Computed values

| Compound | Symmetry | Functional | Remark | Formation enthalpy [eV/atom] |
|---|---|---|---|---|
| MgZnCdO3 | P1 | HSE06 | - | -1.74 |
| HfCuGaAl | Pmmm | PBEsol | - | -0.40 |
| MgScZr | P4/nmm | HSE06 | - | -0.03 |
| NiSe6IBr | P1 | rVV10 | - | -0.16 |
| ScPdCuSn | F-43m | r2SCAN+SOC | - | -0.64 |
| Ta2MoCu6Al3 | Cmmm | rev-vdW-DF2 | doubtful: it includes the strain energy of another functional's geometry | -0.09 |
| TiNiPt5 | P4/mmm | PET-OMat-S (machine-learned potential) | - | -0.32 |
| NaAsSe3 | C2/m | SCAN | doubtful: it includes the strain energy of another functional's geometry | -0.42 |
| Cu2La2Sb2N | I4/mmm | r2SCAN+D3(BJ) | - | -0.63 |
| Zr2TiCu | P4/mmm | AM05 | doubtful: it includes the strain energy of another functional's geometry | -0.07 |
| HfTaNb2Ge2 | I4mm | r2SCAN+SOC | - | -0.52 |
| Cd8S3Se5 | R3m | PBEsol | - | -0.59 |
| Y2Au3Si | R-3m | PBEsol | - | -0.64 |
| BaCuGa3 | I4mm | PET-OMat-S (machine-learned potential) | - | -0.35 |
| HfZr3STe7 | P3m1 | r2SCAN | doubtful: it includes the strain energy of another functional's geometry | -1.14 |
| La5YAu4Li2 | I4mm | r2SCAN | - | -0.56 |
| SrTeF6 | C2/m | rev-vdW-DF2 | - | -2.67 |
| Ag2GaAlO4 | Pnnm | r2SCAN | - | -1.80 |
| FrBiN2 | Fd-3m | PET-MAD-S 1.6 (machine-learned potential) | - | 0.86 |
| ZnPdAu6 | I4/mmm | PET-MAD-S 1.6 (machine-learned potential) | - | -0.14 |
| PdAgO2 | R-3m | r2SCAN | doubtful | -0.34 |
| NbGaN2 | P3m1 | r2SCAN | - | -0.56 |
| K2TiH5 | P4/mmm | r2SCAN | - | -0.21 |
| Ti2CuPdGa2 | P-6m2 | PBEsol | - | -0.52 |